{"compound": "a-HfO2 between two Ti3AlC(001) contacts", "system": "added Al atom (bonded to 4 O at 1.74 to 1.81 Å; 2.9 Å into the amorphous HfO2 from the electrode's outer plane) at Al on Hf's site (2.9 Å into the amorphous HfO2 from the electrode's outer plane) in a stack", "method": "PBEsol ΔSCF on r²SCAN geometries", "remark": "atoms' shifts narrowly missed their lab check; one small model of the interface; includes a wider rearrangement of the stack; the stack's own moments are left out", "Al 2p core-electron binding energy (CEBE) from the Fermi level, with one-line calibration to experiment [eV]": 75.52}
{"compound": "a-Al2O3 between two TaN(001) contacts", "system": "Al atom (bonded to 5 O at 1.76 to 2.12 Å; 5.0 Å into the amorphous Al2O3 from the electrode's outer plane) in a stack", "method": "LAK ΔSCF on r²SCAN geometries", "remark": "atoms' shifts narrowly missed their lab check; one small model of the interface; the stack has a lower, rebuilt form; the oxide's binding energies are probably too high", "Al 2p core-electron binding energy (CEBE) from the Fermi level, with one-line calibration to experiment [eV]": 76.59}
{"compound": "Mo(110)/a-Al2O3/Mo(110)", "system": "Al atom (bonded to 3 O at 1.79 to 1.91 Å and 2 Mo at 2.66 to 2.97 Å; 2.3 Å into the amorphous Al2O3 from the electrode's outer plane) in a stack", "method": "LAK ΔSCF on r²SCAN geometries", "remark": "atoms' shifts narrowly missed their lab check; one small model of the interface; the stack has a lower, rebuilt form; the oxide's binding energies are probably too high", "Al 2p core-electron binding energy (CEBE) from the Fermi level, with one-line calibration to experiment [eV]": 73.54}
{"compound": "SiO2/Si(001)", "system": "added Al atom (bonded to 3 Si at 2.40 to 2.48 Å; 0.8 Å into the Si from the interface) at a Si dangling bond (backed by three Si, a model of the Pb1 centre) with Al in place of the Si (charge 0; 0.8 Å into the Si from the interface) in a stack", "method": "HSE06 ΔSCF", "remark": "atoms' shifts narrowly missed their lab check; one small model of the interface", "Al 2p peak position in binding energy (zero at the Si VBM, one-point experimental calibration) [eV]": 72.98}
{"compound": "metal-insulator-metal stack (amorphous Al2O3, TiN(001) electrodes, O excess of 5.2 atoms/nm²)", "system": "Al atom (bonded to 4 O at 1.70 to 1.79 Å; bonded to the added O; 2.8 Å into the amorphous Al2O3 from the electrode's outer plane) at interstitial O (1.7 Å into the amorphous Al2O3 from the electrode's outer plane) in a stack", "method": "LAK ΔSCF on r²SCAN geometries", "remark": "atoms' shifts narrowly missed their lab check; one small model of the interface; the stack has a lower, rebuilt form; includes a wider rearrangement of the stack; atoms move off their sites; the oxide's binding energies are probably too high", "Al 2p core-electron binding energy (CEBE) from the Fermi level, with one-line calibration to experiment [eV]": 73.39}